Calculated properties

C14H22CuN4 (space group P-1) by HSE06+D3(BJ) (remark: doubtful: the cell isn't fully relaxed) -> theoretical E_gap 3.2 eV
TaIr (space group P4/nmm) by PBEsol -> average DOS within approximately ±0.2 eV of the Fermi level 0.862 states/eV per atom, average electron speed at the Fermi level 4.189 10⁵ m/s
YSc4InN6 (space group P2/m) by PET-MAD-S 1.6 (machine-learned potential) -> E_f -1.8 eV per atom
HfMo2Se8 (space group P-3m1) by PET-OMAD-S+D3(BJ) (machine-learned potential) (remark: doubtful: it relaxed to a cell whose proportions differ from the given one's by over 8%; without LO-TO splitting) -> maximum zone-center phonon frequency (no LO-TO splitting) 364 cm⁻¹
hcp Al (space group P63/mmc), +3.6% shear strain between [0001] and [11-20] by r²SCAN (remark: doubtful: the k-mesh, or the interpolation on it, may be too coarse) -> elastic strain energy 2.504 meV/atom, shearing stress (τ) 1.091 GPa
Ga3AlSe2S2 (space group P3m1), +1.2% uniaxial strain along [1-100] by rev-vdW-DF2 (remark: doubtful) -> me* 0.49 m_e
Sr6AgPt (space group P-3) by PET-OMat-S (machine-learned potential) -> aggregate shear-wave velocity VS 1.611 km/s, Debye temperature (elastic) 149.7 K
AgVF6 (space group R-3) by PBEsol (remark: doubtful) -> directionally averaged hole effective mass (harmonic mean) 1.711 m_e
Yb2NiPdSb2 (space group P-4m2) by mBEEF (remark: 4f moments left out) -> average DOS within approximately ±0.2 eV of the Fermi level 0.707 states/eV per atom, maximum site-projected spin moment 0.000 Bohr magnetons
La2NiO4 (space group I4/mmm) by GAM -> E_f -2.2 eV per atom
Mg7In (space group P-6m2) by MACE-MPA-0 (machine-learned potential) -> elastic stiffness coefficient c44 16.37 GPa, Poisson's ratio from the Hill-averaged bulk and shear moduli 0.298, longitudinal wave speed cL in a polycrystal 4.808 km/s, aggregate shear-wave velocity VS 2.578 km/s, Debye temperature (elastic) 302.2 K
AgCd2InSe4 (space group Cm) by r²SCAN -> theoretical E_gap 0.2 eV